Calculated properties

* ZrSn2S3Se3 in P3m1, -1% biaxial strain parallel to (0001): PET-OMat-S+D3(BJ) (machine-learned potential) (remark: without LO-TO splitting) top zone-centre optical mode 331 cm⁻¹
* MgGa2Se2Te2 in C2: r²SCAN+D3(BJ) (remark: without LO-TO splitting) top zone-centre optical mode 277 cm⁻¹
* Y2ZnIn in Fm-3m, (110)-plane biaxial strain: +1.5%, cell clamped out of plane: CHGNet 0.3.0 (machine-learned potential) (remark: without LO-TO splitting) top zone-centre optical mode 86 cm⁻¹
* Mg3SSe2 in P3m1: MACE-MPA-0 (machine-learned potential) (remark: without LO-TO splitting) top zone-centre optical mode 361 cm⁻¹